{"compound": "ZnO:Bi (P6_3mc, N_Bi = 5.9×10²⁰ cm⁻³, substitutional on 1.39% of the Zn sublattice)", "system": "periodic dopants in the neutral charge state, lattice vectors of the r2SCAN-relaxed undoped host, spin-orbit effects omitted", "method": "TASK on r²SCAN geometries", "remark": "the same calculation in HSE06 missed its lab check", "theoretical shift in band-gap energy when the undoped host is given as many electrons, balanced by a uniform positive background charge [eV]": -0.029, "optical gap widening in a charged cell of the undoped host with as many extra electrons and a uniform positive background [eV]": 0.857, "optical mass of the pristine host at the same free-electron density with compensating jellium [m_e]": 0.397, "bare plasma energy of the jellium-doped host at the same electron density [eV]": 1.43}
{"compound": "monoclinic ZrO2(-111) hydroxylated to 4.5 bridged OH groups/nm²", "system": "C atom (bonded to 3 H and O) of intact adsorbed SiMe3(OMe), adsorbed at an areal density of 0.75/nm²", "method": "r²SCAN ΔSCF on r²SCAN+rVV10 geometries", "remark": "not checked against measurements; a bond of the surface opens", "carbon 1s core-level binding-energy shift relative to C bonded to 3 H and O in gaseous Si(CH3)3OCH3 [eV]": -0.97, "initial-state part of the C 1s shift (relative to C bonded to 3 H and O in gaseous SiMe3(OMe)) [eV]": 0.32, "final-state (screening) part of the C 1s shift (relative to C bonded to 3 H and O in gaseous SiMe3(OMe)) [eV]": -1.29}
{"compound": "near-interface W_Ga in an a-HfO2/a-InGa3Zn2O8 stack", "system": "at a depth of 0.9 Å in amorphous InGa3Zn2O8 from interface 2, 4-fold coordinated by O", "method": "HSE06 hybrid DFT", "remark": "one site in one model; includes a wider rearrangement of the stack", "U_eff = E(q+1) + E(q−1) − 2E(q) at q = +1 [eV]": -0.39}
{"compound": "first reaction intermediate formed when the HF2⁻ ion cleaves the Ge-Si bond of Ge(OH)F2-SiH3 (a model cluster for SiGe) in aqueous solution", "system": "3 further explicit waters, etchant at 1 mol/L, associative path; at this point: adduct", "method": "ωB97M-V/SMD//B3LYP-D4", "WBI of the Ge–Si bond to the leaving group": 0.91, "IAO atomic charge at the Ge centre [e]": 1.41, "IAO charge on the leaving Si [e]": 0.43}
{"compound": "wurtzite GaN", "space_group": "P63mc, #186", "system": "lithium–hydrogen complex (Li_Ga–H_i), charge 0, spin 1/2, about Cs symmetry, nucleus: Ga with 4 N at 1.92 to 1.94 Å, 1.94 Å from the atom with the most spin, mean of 2 alike", "method": "PBEsol on HSE06 geometries", "remark": "the isotropic part lacks core polarization", "Fermi contact term for ⁶⁹Ga [MHz]": -63.6, "dipolar hyperfine coupling T(⁶⁹Ga) (A∥ = A_iso + 2T) [MHz]": 2.17}
{"compound": "one Co atom adsorbed on the Ir(111) slab with an applied equibiaxial tensile strain of 1.5%", "method": "DFT (PBEsol)", "remark": "not checked against measurements", "hopping diffusion barrier E_hop along the lowest-barrier direction [eV]": 0.351}
{"compound": "reaction dmap* → CH3N(CH3)CH2C(CH3)O* + H* on Al-terminated NiAl(100)", "system": "dmap: 1-dimethylamino-2-propoxide", "method": "harmonic transition-state theory on optB88-vdW//rev-vdW-DF2", "remark": "the same calculation in rev-vdW-DF2 missed its lab check on barriers; the barrier may be too low, as DFT didn't follow the whole path", "log10 of the forward rate coefficient in s⁻¹ at 200 °C": 5.1, "log10 of the forward rate coefficient in s⁻¹ at 300 °C": 6.5, "log10 of the forward rate coefficient in s⁻¹ at 400 °C": 7.5, "log10 of the reverse rate constant in s⁻¹ at 300 °C, per site at unit coverages": 2.2}
{"compound": "SiO2", "system": "primary knock-on silicon atom, α-quartz lattice, CN = 4 (O), N_atoms = 180, T = 0 K, angle of recoil to [10-10] ≈ 3°, to an outward bond vector = 50°, impact parameter b = 1.0 Å for O at 4.0 Å along the recoil direction, E_PKA = 35.7 eV, single run", "method": "r2SCAN meta-GGA", "remark": "not checked against measurements", "maximum potential energy along the trajectory relative to the perfect crystal [eV]": 26.92}
{"compound": "reaction Al(CH3CH(CH2)CH3)(iPr-amd)* → Al(iPr-amd)* + CH3CH(CH2)CH3* on Al/Cu-terminated η2-CuAl(001) (axes b < c < a)", "system": "iPr-amd: N,N'-diisopropylacetamidinate", "method": "rev-vdW-DF2", "remark": "this method missed its lab check", "forward activation barrier from the adsorbed reactant [eV]": 0.87}
{"compound": "third TS of the aqueous Si(OSiH3)F2-OSiH3 + H3PO4 reaction (Si-O bond-breaking pathway, cluster model of SiO2)", "system": "4 further explicit waters, etchant at 1 mol/L, associative path; at this point: Si-O breaks", "method": "B3LYP-D4/C-PCM", "d(Si–O) for the bond to the leaving group [Å]": 2.311, "magnitude of the imaginary frequency ν‡ [cm-1]": 153}
{"compound": "B3 AlP", "system": "chromium at the aluminum position (Cr_Al), defect conc. 1E20/cm3, q = +1, 2 unpaired e⁻, excl. free-carrier scattering", "method": "HSE06 (partly with r²SCAN force constants) + T-matrix and Boltzmann transport", "remark": "the same calculation in r2SCAN missed its lab check on dopants that give free carriers; the defect's scattering is probably a little low; leaves out scattering by the defect's spin or reorientation", "lattice thermal conductivity (T = 300 K, boundary mean free path Λb = 20 nm) [W/m-K]": 11.2, "lattice thermal conductivity (T = 300 K, boundary mean free path Λb = 100 nm) [W/m-K]": 23.5, "lattice thermal conductivity (T = 300 K, boundary mean free path Λb = 1000 nm) [W/m-K]": 43.1}
{"compound": "amorphous oxide of In and Zn in the atomic ratio 5:1", "system": "O atom (neighbours In at 2.06 Å (which has 4 O), In at 2.12 Å (5 O), In at 2.15 Å (6 O); 2.56 Å from the defect) at an O vacancy with one H 2.3 Å away (charge 0; as H on metal; the missing O was bonded to 3 In; the metals nearest to the vacant site are In at 1.9 Å, In at 2.1 Å, In at 2.2 Å, In at 2.9 Å and In at 3.3 Å)", "method": "r2SCAN meta-GGA", "remark": "not checked against measurements; a learned potential made the glass; it may ionize in a larger cell; this form is never the stable one in HSE06", "isotropic hyperfine interaction constant of the ¹⁷O nucleus [MHz]": -66.0, "smallest-magnitude ¹⁷O A-tensor principal component [MHz]": -51.0, "¹⁷O hyperfine principal value (intermediate in magnitude) [MHz]": -51.0, "principal ¹⁷O HFCC (largest in magnitude) [MHz]": -98.0}
{"compound": "InGaZnO4", "space_group": "P2/m, #10", "system": "gallium–lithium complex (Ga_Zn–Li_Zn), Ga and Zn ordered in rows, charge +1, spin 1/2, about C1 symmetry, nucleus: Ga with 4 O at 1.83 to 1.88 Å, 2.65 Å from the atom with the most spin", "method": "r²SCAN on HSE06 geometries", "remark": "the isotropic part lacks core polarization; in a test radical the isotropic part was over 25% off the all-electron value", "Fermi contact term for ⁶⁹Ga [MHz]": -36.8, "dipolar hyperfine coupling T(⁶⁹Ga) (A∥ = A_iso + 2T) [MHz]": -0.54}
{"compound": "α-AlF3, (11-20) surface", "system": "reaction Al* + 3 F* + 3 SiI4(g) → Al vacancy + AlI3(g) + 3 SiFI3(g) at a top Al atom (originally bonded to 5 F), 1.39 nm² surface cell", "method": "HSE06-D3(BJ)//r²SCAN+rVV10", "remark": "r2SCAN+rVV10 missed its lab check on which materials etch", "overall energy of reaction per atom etched [eV]": 3.35}
{"compound": "Al8SbAs7", "space_group": "F-43m", "system": "Mo on Al's site, an ordered alloy, on the 16e site with 3 As + 1 Sb neighbours at a mean 2.49 Å", "method": "r²SCAN with HSE06 band edges", "remark": "such peaks were too low in GaN", "peak photon energy emitted if hole capture by the 0 charge state is radiative [eV]": 0.91}
{"compound": "the reaction Ni(CH2CHCH2)2* → Ni(CH2CHCH2)* + CH2CHCH2* on Si-terminated NiSi2(111) precovered with 15.6 Si per nm²", "system": "1.15 nm² cell", "method": "RPBE//rev-vdW-DF2", "forward activation barrier from the adsorbed reactant [eV]": 0.06, "saddle-point energy with respect to the gaseous reactant [eV]": -0.48, "transition-state destabilization relative to the clean surface, both energies referenced to the gas (positive = less stable) [eV]": 0.96}